Calculated properties

| compound | system | method | remark | result |
|---|---|---|---|---|
| HfO2:(Sc,V) in the polar Pca2₁ phase, on 3.12% and 3.12% of cation sites respectively | unstressed, one Hf30ScVO64 SQS, uniform polarization inversion, SA-type oxygen displacement across the cation planes, Pbcm structure on the path | DFT (PBEsol) | not checked against measurements | ferroelectric switching barrier 158.7 meV per formula unit; E_reversed − E_initial (dopants fixed in place) -0.7 meV per formula unit; Psp (half the switching charge along c) 71.2 μC/cm² |
| wz-ZnO:Li,Y with 4.17% Li and 4.17% Y as percentages of all cation sites | zero external stress, single Zn44Li2Y2O48 SQS cell, concerted ferroelectric switching via layered hexagonal geometry | r2SCAN meta-GGA | not checked against measurements | ferroelectric switching barrier 96.8 meV per formula unit; E_reversed − E_initial (dopants fixed in place) -0.3 meV per formula unit; Psp (half the switching charge along c) 81.1 μC/cm² |
| wz-AlN:Ca,Hf with 8.33% Ca and 8.33% Hf as percentages of all cation sites | (0001) film, in-plane biaxial strain +2%, a single quasi-random Al40Ca4Hf4N48 configuration, best (lowest) unconstrained path found for reversing P in 48 f.u. | r²SCAN+rVV10 | not checked against measurements | ferroelectric switching barrier 63.4 meV per formula unit |
| wurtzite Zn0.67Mg0.33O with Sc on 4.17% of the cation sites and compensating vacancies on 2.08% of the cation sites | stress-free, one quasi-random Zn29Mg16Sc2O48 cell, uniform polarization reversal through the layered hexagonal structure | DFT-LDA | not checked against measurements | ferroelectric switching barrier 28.8 meV per formula unit; E_reversed − E_initial (dopants fixed in place) 0.4 meV per formula unit |
| HfO2:(Ba,Nb) in the polar Pca2₁ phase, on 6.25% and 12.5% of cation sites respectively | stress-free, single Hf26Nb4Ba2O64 special quasirandom structure, collective polarization reversal through the nonpolar tetragonal intermediate | r²SCAN+rVV10 | not checked against measurements | ferroelectric switching barrier 51.9 meV per formula unit; E_reversed − E_initial (dopants fixed in place) -21.4 meV per formula unit; Psp (half the switching charge along c) 53.8 μC/cm² |
| Hf0.5Zr0.5O2 (polar orthorhombic Pca2₁) doped with La on 12.5% of the cation sublattice and charge-balanced by vacancies on 3.12% of O sites | uniform cation-plane-crossing switching path through Pbcm (oxygen crosses), (111) film, ε_biax = 0%, one quasirandom Hf14Zr14La4O62 cell | HSE06 on r²SCAN+rVV10 geometries | not checked against measurements; includes an atom's hop to another site | ferroelectric switching barrier 197.2 meV per formula unit |
| wz-GaN:Mg,Si with 8.33% Mg and 8.33% Si as percentages of all cation sites | ε = 0% (biaxial), (0001) film, Ga40Mg4Si4N48 SQS supercell, collective wurtzite-to-wurtzite inversion via the layered-hexagonal geometry | r²SCAN+rVV10 | not checked against measurements | ferroelectric switching barrier 543.8 meV per formula unit; E_reversed − E_initial (dopants fixed in place) 2.2 meV per formula unit; Psp (half the switching charge along c) 134.9 μC/cm² |
| wz-AlN:Zn,Si with 16.7% Zn and 16.7% Si as percentages of all cation sites | ε = +2% (biaxial), (0001) film, Al32Zn8Si8N48 SQS supercell, collective wurtzite-to-wurtzite inversion via the layered-hexagonal geometry | DFT (PBEsol) | not checked against measurements | ferroelectric switching barrier 343.2 meV per formula unit; E_reversed − E_initial (dopants fixed in place) -0.1 meV per formula unit; Psp (half the switching charge along c) 128.4 μC/cm² |
| ZrO2 (polar orthorhombic Pca2₁) doped with In on 6.25% of the cation sublattice and charge-balanced by vacancies on 1.56% of O sites | (001) film, in-plane biaxial strain -2%, a single quasi-random Zr30In2O63 configuration, best (lowest) unconstrained path found for reversing P in 32 f.u. | DFT-LDA | not checked against measurements | ferroelectric switching barrier 19.8 meV per formula unit |
| Hf0.5Zr0.5O2 (polar orthorhombic Pca2₁) doped with Ba on 6.25% of the cation sublattice and charge-balanced by vacancies on 3.12% of O sites | (001) film, in-plane biaxial strain +2%, a single quasi-random Hf15Zr15Ba2O62 configuration, best (lowest) unconstrained path found for reversing P in 32 f.u. | HSE06 on r²SCAN+rVV10 geometries | not checked against measurements | ferroelectric switching barrier 27.8 meV per formula unit |
| polar orthorhombic (Pca21) Hf0.5Zr0.5O2 with Sr on 3.12% of the cation sites and W on 3.12% of the cation sites | stress-free, one quasi-random Hf15Zr15SrWO64 cell, lowest unconstrained path found for polarization reversal in 32 formula units | r2SCAN meta-GGA | not checked against measurements; its saddle is one of uniform reversal | ferroelectric switching barrier 32.1 meV per formula unit |
| wz-Al0.75Sc0.25N:Ca,Zr with 8.33% Ca and 8.33% Zr as percentages of all cation sites | zero external stress, single Al28Sc12Zr4Ca4N48 SQS cell, concerted ferroelectric switching via layered hexagonal geometry | HSE06 on r²SCAN+rVV10 geometries | not checked against measurements | ferroelectric switching barrier 79.8 meV per formula unit |